First-principles data

InGaPAs (P3m1) / DFT (PBEsol) / heat of formation: -0.25 eV atom⁻¹
HfMgAg2Se4 (No. 164) / PET-OMat-S (machine-learned potential) / heat of formation: -0.64 eV atom⁻¹